Computed values

We ran SevenNet-0 (machine-learned potential) on an isolated sheet of VSe2 (vanadium diselenide) (under an in-plane biaxial strain of +2.4%) (remark: not the ground state) and found that its lowest optical phonon at the zone centre (negative if imaginary) is 112.2 cm⁻¹.
When rutile NiF2 (P42/mnm) is calculated with PET-OMat-S (machine-learned potential), the lowest optical phonon at the zone centre (negative if imaginary) is 89.71 cm⁻¹.
We ran PET-OMat-S (machine-learned potential) on Lu2KRbS4 (C2/m, no. 12) and found that its lowest optical phonon at the zone centre (negative if imaginary) is 70.11 cm⁻¹.
We ran DFT (PBEsol) on Al2PAs (P-4m2, no. 115) (at the lattice parameters of Ga2PAs) and found that its lowest optical phonon at the zone centre (negative if imaginary) is 110.7 cm⁻¹, its mean electronic relative permittivity is 8.861 and its long-wavelength refractive index (mean over directions) is 2.977.
We ran rev-vdW-DF2 on GaYN2 (R-3m, no. 166) and found that its lowest optical phonon at the zone centre (negative if imaginary) is 68.29 cm⁻¹.
When an isolated sheet of MoS2 (molybdenum disulfide) (under an in-plane biaxial strain of +3.6%) is calculated with DFT (LDA), the lowest optical phonon at the zone centre (negative if imaginary) is 278.5 cm⁻¹.
Measurements on Ge2N2O (phase not stated) find a refractive index of 1.8 (film, GeO2 layer nitrided by long ammonia anneal). When Ge2N2O (Imm2, no. 44) is calculated with DFT (PBEsol), the lowest optical phonon at the zone centre (negative if imaginary) is 178.2 cm⁻¹, the mean electronic relative permittivity is 4.148 and the long-wavelength refractive index (mean over directions) is 2.037.
We ran DFT (PBE) on an isolated sheet of SnSb2Te4 (under an in-plane biaxial strain of -1.2%) and found that its lowest optical phonon at the zone centre (negative if imaginary) is 30.73 cm⁻¹.
We ran PET-OMAD-S (machine-learned potential) on orthorhombic nickel monosilicide (Pnma, no. 62) (pressure: 10 GPa) and found that its lowest optical phonon at the zone centre (negative if imaginary) is 155.0 cm⁻¹.
We ran PET-OMat-S (machine-learned potential) on Ga3InSb4 (Amm2, no. 38) and found that its lowest optical phonon at the zone centre (negative if imaginary) is 30.72 cm⁻¹.
When NbTaLu2O8 (C2, no. 5) is calculated with SevenNet-l3i5 (machine-learned potential), the lowest optical phonon at the zone centre (negative if imaginary) is 97.67 cm⁻¹.
When ZnGeN2 (R3m) is calculated with PW91, the lowest optical phonon at the zone centre (negative if imaginary) is 114.0 cm⁻¹.
When MgLi2I4 (P-42m, no. 111) is calculated with DFT (PBE), the lowest optical phonon at the zone centre (negative if imaginary) is 41.98 cm⁻¹.
Measurements on unstrained LiOH (P4/nmm) find a refractive index of 1.464. We ran PBE+D3(BJ) on LiOH (lithium hydroxide) (P4/nmm, no. 129) (-0.8% [110] uniaxial strain) and found that its lowest optical phonon at the zone centre (negative if imaginary) is 287.7 cm⁻¹, its mean electronic relative permittivity is 2.373 and its long-wavelength refractive index (mean over directions) is 1.541.
When BiAuAsBr (R3m, no. 160) is calculated with SevenNet-0+D3(BJ) (machine-learned potential), the lowest optical phonon at the zone centre (negative if imaginary) is -62.95 cm⁻¹.
We ran DFT (PBEsol) on tetragonal chalcocite (copper(I) sulfide) (-0.5% [110] uniaxial strain) and found that its lowest optical phonon at the zone centre (negative if imaginary) is 52.71 cm⁻¹.
When cubic perovskite strontium titanate (+1.5% [111] uniaxial strain) is calculated with SevenNet-l3i5 (machine-learned potential), the lowest optical phonon at the zone centre (negative if imaginary) is -150.9 cm⁻¹.
When θ-TaN (P-6m2) (+0.5% biaxial strain in the (0001) plane) is calculated with DFT (PBEsol), the lowest optical phonon at the zone centre (negative if imaginary) is 526.2 cm⁻¹.
We ran PET-OMat-S (machine-learned potential) on IrRuSi4 (R-3m, no. 166) (remark: doubtful: it relaxed to a cell whose proportions differ from the given one's by over 8%) and found that its lowest optical phonon at the zone centre (negative if imaginary) is 73.32 cm⁻¹.
We ran PBE+D3(BJ) on zinc-blende CuCl (F-43m) (-0.75% biaxial strain in the (110) plane) and found that its lowest optical phonon at the zone centre (negative if imaginary) is 163.0 cm⁻¹.
We ran DFT (LDA) on TiSiC2 (P63mc, no. 186) and found that its lowest optical phonon at the zone centre (negative if imaginary) is 79.03 cm⁻¹.
When gray arsenic (R-3m, no. 166) is calculated with PBE+D4, the lowest optical phonon at the zone centre (negative if imaginary) is 165.1 cm⁻¹.
When Cd4CaBaSb4 (P2/m, no. 10) is calculated with PET-OMat-S (machine-learned potential), the lowest optical phonon at the zone centre (negative if imaginary) is 40.38 cm⁻¹.
When ZnCdO2 (P-4m2, no. 115) is calculated with DFT (PBEsol), the lowest optical phonon at the zone centre (negative if imaginary) is 93.17 cm⁻¹.
We ran Stillinger-Weber (force field) on ZnHgCdSe3 (Imm2, no. 44) and found that its lowest optical phonon at the zone centre (negative if imaginary) is 60.19 cm⁻¹.
We ran MACE-MPA-0 (machine-learned potential) on Cu3Ni3Sb2 (P-4m2, no. 115) and found that its lowest optical phonon at the zone centre (negative if imaginary) is 69.82 cm⁻¹.
We ran MACE-MPA-0 (machine-learned potential) on Co2RuSi (Fm-3m) and found that its lowest optical phonon at the zone centre (negative if imaginary) is 86.94 cm⁻¹.
We ran DFT (PBE) on TaTe4 (tantalum tetratelluride) (P4/mcc, no. 124) (-3.6% biaxial strain parallel to (001)) and found that its lowest optical phonon at the zone centre (negative if imaginary) is -74.20 cm⁻¹.
We ran PBE+D3(BJ) on PtS2 (platinum disulfide) (P-3m1, no. 164) and found that its lowest optical phonon at the zone centre (negative if imaginary) is 294.7 cm⁻¹.
When AlInNAs (Pmm2, no. 25) is calculated with PET-MAD-S 1.6 (machine-learned potential), the lowest optical phonon at the zone centre (negative if imaginary) is 101.3 cm⁻¹.
We ran PET-OMat-S (machine-learned potential) on hexagonal zinc telluride (P63mc, no. 186) and found that its lowest optical phonon at the zone centre (negative if imaginary) is 37.84 cm⁻¹.
We ran MACE-MPA-0 (machine-learned potential) on TiHfY2O7 (Cm, no. 8) and found that its lowest optical phonon at the zone centre (negative if imaginary) is 93.37 cm⁻¹.